First-principles data

formula & space group & theory & spectral width of the hyperbolic regime [eV] & absorptive part ε$_2$ of the interband dielectric function averaged from 800 to 2500 nm \\
\hline
LuPdSn & P-62m & r2SCAN & 0.00 & 23 \\
Ca$_2$Mg$_3$Au$_2$In & #8 & r2SCAN & 0.00 & 37 \\
Y$_2$AuGa$_2$ & #12 & r2SCAN & 0.00 & 36 \\
Pd7SnTe2 & I4/mmm & r2SCAN & 0.00 & 42 \\
La$_3$Te$_2$S$_2$ & #12 & r2SCAN+rVV10 & 0.02 & 3.3 \\
CaNi$_3$Si$_2$ & #12 & r2SCAN & 0.00 & 39 \\
Sc$_8$CS$_3$ & #166 & r2SCAN & 0.00 & 29 \\
CaAg$_2$ZnGa & #44 & r2SCAN & 0.00 & 35 \\
CaMgGa$_3$ & #63 & r2SCAN & 0.00 & 20 \\
Sr$_4$Cu$_3$Au & #25 & r2SCAN & 0.00 & 25 \\
Mg3Ir5B2 & P4/mbm & r2SCAN & 0.00 & 25 \\
LaNi$_4$Sn & #65 & r2SCAN & 0.00 & 46 \\
Ca$_2$MgIn$_2$ & #12 & r2SCAN & 0.00 & 28 \\
Sr$_2$Cu$_4$AlSi$_3$ & #115 & r2SCAN & 0.00 & 23 \\
Ti4Ga3 & P6/mmm & r2SCAN & 0.00 & 46 \\
ZrNi$_4$Al$_3$ & #166 & r2SCAN & 0.00 & 38 \\
Ca$_3$CuAl$_3$ & #12 & r2SCAN & 0.00 & 29 \\
Nb$_{12}$RhAu$_3$ & #47 & r2SCAN & 0.00 & 72 \\
La$_4$Co$_2$Pd & #122 & r2SCAN & 0.00 & 47 \\
NiIr$_2$Sn$_4$ & #166 & r2SCAN & 0.00 & 35 \\
In6SnBi & P4/mmm & r2SCAN & 0.00 & 70 \\
Pt$_3$In$_2$As & #63 & r2SCAN & 0.00 & 41 \\
LaMg$_3$Ag$_2$ & #191 & r2SCAN & 0.00 & 49 \\
Zr$_4$C$_3$Sb & #194 & r2SCAN & 0.00 & 33 \\
Ca$_3$Ni$_7$Sn$_2$ & #166 & r2SCAN & 0.00 & 43 \\
Ag$_5$Sb & #38 & r2SCAN & 0.00 & 46 \\
La3In2Al & P-3m1 & r2SCAN & 0.00 & 39 \\
ZrTaNb$_2$ & #123 & r2SCAN & 0.00 & 37 \\
LaScS2 & R-3m & r2SCAN & 0.00 & 13 \\
Er$_2$Ni$_2$Al & #71 & r2SCAN & 0.00 & 37 \\
Ti2Pd9Au & P4/mmm & r2SCAN & 0.00 & 36 \\
CaMg$_9$Ag$_3$ & #12 & r2SCAN & 0.00 & 47 \\